Calculated properties

Compound, Symmetry, Case, Theory, Calculated smallest direct gap [eV], observed
zirconium trisulfide (ZrS3), No. 11, -1% biaxial strain in the (001) plane, HSE06@PBE, 2.132, "unstrained ZrS3 (ZrSe3 type, P21/m): smallest direct gap = 2.57 eV (single crystal, E perpendicular to b, optical absorption)"